{"compound": "LaSnY2", "space_group": "P4/mmm, #123", "method": "DFT (r2SCAN)", "Js [T]": 0.15, "Fermi-level spin polarization [%]": -5}
{"compound": "Br8K4Tl3", "space_group": "C2/m, #12", "method": "r2SCAN+rVV10", "Js [T]": 0.005, "Fermi-level spin polarization [%]": -34}
{"compound": "Br8CrCs3Tl3", "space_group": "C2/m, #12", "method": "r2SCAN+U+rVV10", "Js [T]": 0.075}
{"compound": "Co2FeRhSe6", "space_group": "R3, #146", "method": "DFT (r2SCAN)", "Js [T]": 0.057, "Fermi-level spin polarization [%]": -50}
{"compound": "Ba3GaSn2O9", "space_group": "P-3m1", "method": "DFT (r2SCAN)", "Js [T]": 0.057, "Fermi-level spin polarization [%]": -94}
{"compound": "CrCs2S3", "space_group": "Cmce, #64", "method": "r2SCAN+rVV10", "Js [T]": 0.12}
{"compound": "Sr3WN3", "space_group": "Cmcm", "method": "DFT (r2SCAN)", "Js [T]": 0.053, "Fermi-level spin polarization [%]": 29}
{"compound": "CoIrNi2Rh", "space_group": "P21/m, #11", "method": "DFT (r2SCAN)", "Js [T]": 0.90, "Fermi-level spin polarization [%]": -34}
{"compound": "KNaRuF6", "space_group": "P-31c", "method": "DFT (r2SCAN)", "Js [T]": 0.15}
{"compound": "AgBr6KPu", "space_group": "P-31c, #163", "method": "r2SCAN+U", "Js [T]": 0.14}
{"compound": "Cl6InNaPa", "space_group": "P-31c, #163", "method": "r2SCAN+rVV10", "Js [T]": 0.041}
{"compound": "Ba3O9Rh2Sr", "space_group": "P-3m1, #164", "method": "DFT (r2SCAN)", "Js [T]": 0.21, "Fermi-level spin polarization [%]": -100}
{"compound": "Ca2LaN", "space_group": "P4/nmm", "method": "r2SCAN+rVV10", "Js [T]": 0.053, "Fermi-level spin polarization [%]": -12}
{"compound": "F6YZn", "space_group": "Fm-3m, #225", "method": "DFT (r2SCAN)", "Js [T]": 0.086, "Fermi-level spin polarization [%]": -100}
{"compound": "Cr3NiO24P6Te2", "space_group": "P1, #1", "method": "r2SCAN+U", "Js [T]": 0.052}
{"compound": "MnNi3", "space_group": "Cmmm", "experiment": "MnNi3 (Cu3Au type, ordered, Pm-3m): saturation magnetisation 1.11 T (annealed near 400 C, low temperature, approximate)", "method": "DFT (r2SCAN)", "Js [T]": 1.48, "Fermi-level spin polarization [%]": -54}
{"compound": "O11Ti6", "space_group": "P-1, #2", "method": "r2SCAN+U", "Js [T]": 0.030}
{"compound": "Cu6NiPt12", "space_group": "R-3, #148", "method": "DFT (r2SCAN)", "Js [T]": 0.055, "Fermi-level spin polarization [%]": -9}
{"compound": "AgBaF4", "space_group": "C2/c, #15", "method": "DFT (r2SCAN)", "Js [T]": 0.12}
{"compound": "AgSc2", "space_group": "I4/mmm, #139", "method": "DFT (r2SCAN)", "Js [T]": 0.30, "Fermi-level spin polarization [%]": 41}
{"compound": "Fr3MoS4", "space_group": "Pmmn, #59", "method": "r2SCAN+rVV10", "Js [T]": 0.041, "Fermi-level spin polarization [%]": 100}
{"compound": "Sc8Y", "space_group": "I4/mmm, #139", "method": "DFT (r2SCAN)", "Js [T]": 0.41, "Fermi-level spin polarization [%]": 40}
{"compound": "CrF6In2Na", "space_group": "Fm-3m, #225", "method": "r2SCAN+U", "Js [T]": 0.23}
{"compound": "Cr3IrZr2", "space_group": "Cmcm, #63", "method": "DFT (r2SCAN)", "Js [T]": 0.23, "Fermi-level spin polarization [%]": -10}